formula  case  method  remark  result
hydroxylated wurtzite ZnO(0001), with 5.6 bridging OH per nm²  Sn atom (in C7H19N2Sn; bonded to 2 N and C, and to 2 O of the surface) of the adsorbed product of the step O-H* + Sn(iPr)(NMe2)3 → O-Sn(iPr)(NMe2)2* + HNMe2, coverage 0.92 per nm²  HSE06 ΔSCF on r²SCAN+rVV10 geometries  not checked against measurements; the slab has an unscreened polarization field; the product may have lower forms  core-level Sn 3d5/2 binding-energy shift (relative to Sn bonded to 3 N and C in gaseous Sn(iPr)(NMe2)3) -1.78 eV
pristine p(2×2)-reconstructed Ge(100) with buckled dimers  Sn atom (in C6H18N3Sn; bonded to 3 N) of reacted Sn(NMe2)4 (split into C6H18N3Sn (on Ge) and C2H6N (on Ge)), at a coverage of 0.78/nm²  HSE06 ΔSCF on r²SCAN+rVV10 geometries  not checked against measurements; other products may be lower  Sn 3d5/2 XPS shift relative to Sn bonded to 4 N in tetrakis(dimethylamido)tin vapor -0.59 eV